Calculated properties

At the r2SCAN level, Ta2VRe2 in I4/mmm, #139 shows a mass per unit volume of 16.74 g/cm³, an energy relative to competing phases of 67 meV per atom, an atomisation energy per atom of 7.43 eV atom⁻¹ and a DOS(E_F) of 0.28 per eV per atom. At the r2SCAN level, Li3BeGeP3 in Cm, #8 shows a mass per unit volume of 2.50 g/cm³, an energy relative to competing phases of 77 meV per atom and an atomisation energy per atom of 3.33 eV atom⁻¹. At the r2SCAN level, ZnTiN2 in P3m1, #156 shows a mass per unit volume of 5.54 g/cm³, an energy relative to competing phases of 44 meV per atom and an atomisation energy per atom of 4.95 eV atom⁻¹. At the r2SCAN level, Ir2Sb5As in C2/m shows a mass per unit volume of 9.10 g/cm³, an energy relative to competing phases of 36 meV per atom, an atomisation energy per atom of 4.11 eV atom⁻¹ and a DOS(E_F) of 0.00 per eV per atom. According to r2SCAN, AlBO3 in C2/c, #15 has a mass per unit volume of 3.81 g/cm³ and an atomisation energy per atom of 6.57 eV atom⁻¹. According to r2SCAN, MnIr4Ga6Ge2 in I4122 has a mass per unit volume of 11.56 g/cm³, an energy relative to competing phases of 125 meV per atom, an atomisation energy per atom of 4.68 eV atom⁻¹ and a DOS(E_F) of 0.24 per eV per atom. At the PBEsol level, Ti2BS in R-3m, #166 shows a mass per unit volume of 4.45 g/cm³, an energy relative to competing phases of 196 meV per atom and a DOS(E_F) of 0.43 per eV per atom. Measurements on YOF (rhombohedral, R-3m) find a density of 5.23 g/cm³ (powder, X-ray density, X-ray diffraction). According to r2SCAN, cubic YOF in F-43m, #216 has a mass per unit volume of 5.28 g/cm³, an energy relative to competing phases of 47 meV per atom and an atomisation energy per atom of 6.78 eV atom⁻¹. Experiment gives InS (Pnnm) a density of 5.18 g/cm³. At the r2SCAN level, InS in R-3m shows a mass per unit volume of 5.13 g/cm³, an energy relative to competing phases of 107 meV per atom and an atomisation energy per atom of 3.28 eV atom⁻¹. At the r2SCAN+U level, stoppaniite (Be3Fe2Si6O18) shows a mass per unit volume of 2.80 g/cm³ and an energy relative to competing phases of 8 meV per atom. At the r2SCAN level, PtTe in R-3m, #166 shows a mass per unit volume of 10.81 g/cm³, an energy relative to competing phases of 149 meV per atom and a DOS(E_F) of 0.51 per eV per atom. According to r2SCAN, Cs3Ag in P-6m2, #187 (no spin) has a mass per unit volume of 2.28 g/cm³, an atomisation energy per atom of 1.20 eV atom⁻¹ and a DOS(E_F) of 0.867 per eV per atom. At the r2SCAN level, MgZn2N2 in P-3m1 shows a mass per unit volume of 5.60 g/cm³, an energy relative to competing phases of 30 meV per atom and an atomisation energy per atom of 3.17 eV atom⁻¹. According to r2SCAN, Zn2SeS in R3m has a mass per unit volume of 4.75 g/cm³, an energy relative to competing phases of 13 meV per atom and an atomisation energy per atom of 3.01 eV atom⁻¹. According to r2SCAN, Lu5YN4 in P-3m1, #164 has a mass per unit volume of 10.15 g/cm³, an energy relative to competing phases of 48 meV per atom, an atomisation energy per atom of 6.10 eV atom⁻¹ and a DOS(E_F) of 0.29 per eV per atom. According to r2SCAN, HgZnSe2 in Pna21 has a mass per unit volume of 6.80 g/cm³, an energy relative to competing phases of 12 meV per atom and an atomisation energy per atom of 2.29 eV atom⁻¹. According to r2SCAN, Be4MoO7 in P63mc, #186 has a mass per unit volume of 3.72 g/cm³, an energy relative to competing phases of 58 meV per atom and an atomisation energy per atom of 6.01 eV atom⁻¹. At the rev-vdW-DF2 level, Hg3S2O7 in C2, #5 shows a mass per unit volume of 6.23 g/cm³ and an energy relative to competing phases of 41 meV per atom. At the r2SCAN level, TiNiZn2 in F-43m shows a mass per unit volume of 7.51 g/cm³, an energy relative to competing phases of 22 meV per atom, an atomisation energy per atom of 3.38 eV atom⁻¹ and a DOS(E_F) of 0.42 per eV per atom. According to r2SCAN, CaCu4N2 in P42/mnm has a mass per unit volume of 6.51 g/cm³, an energy relative to competing phases of 395 meV per atom, an atomisation energy per atom of 3.78 eV atom⁻¹ and a DOS(E_F) of 0.38 per eV per atom. At the r2SCAN level, Bi2SeS2 in R3m, #160 shows a mass per unit volume of 6.60 g/cm³, an energy relative to competing phases of 14 meV per atom and an atomisation energy per atom of 3.02 eV atom⁻¹. According to r2SCAN+rVV10, Nd8Th in I4/mmm, #139 has a mass per unit volume of 7.42 g/cm³, an energy relative to competing phases of 27 meV per atom and a DOS(E_F) of 1.37 per eV per atom. According to r2SCAN, Ta3WO in P4/mmm, #123 has a mass per unit volume of 16.51 g/cm³, an energy relative to competing phases of 269 meV per atom, an atomisation energy per atom of 7.59 eV atom⁻¹ and a DOS(E_F) of 0.51 per eV per atom. At the r2SCAN level, ScZr3 in Pm-3m shows a mass per unit volume of 5.65 g/cm³, an energy relative to competing phases of 80 meV per atom, an atomisation energy per atom of 5.21 eV atom⁻¹ and a DOS(E_F) of 1.51 per eV per atom.